{"compound": "Ba2ZrTiO6", "space_group": "Fm-3m", "method": "PBE", "E_form [eV/atom]": -3.17}